First-principles data

According to r2SCAN, interstitial O in amorphous InGaZnO4 of low density (4.75 g/cm³) (charge -1, with O bonded to Ga at 1.86 Å, Zn at 1.93 Å, In at 2.12 Å, In at 2.35 Å) (remark: a learned potential made the glass) has a Bader charge of that O of -1.31 e.
According to PBEsol, the point defect Mg_{In} in bixbyite In₂O₃ [Ia3̄] (C2-symmetric In site, charge +1) has an on-site spring constant k_min of magnesium in the most compliant direction of 7.4 eV/Å², a Mg self-force constant in the principal direction of intermediate stiffness of 10.8 eV/Å² and an on-site spring constant k_max of magnesium in the direction of greatest stiffness of 11.6 eV/Å².
At the scalar-relativistic LDA level, the Mg + Sn system (two neutral atoms in free space) (lowest electronic state found, spin-unrestricted) (remark: unlike r2SCAN's) shows a Nα − Nβ at R = 0.9 Å of 0.00.
According to B3LYP-D4/C-PCM with no outer waters, aqueous [Zn(S2O3)(H2O)5] (octahedral, singlet, ligand bound by 1 S; ligand, in any protonation state: thiosulfate) has a highest harmonic vibrational frequency of 3831 cm⁻¹.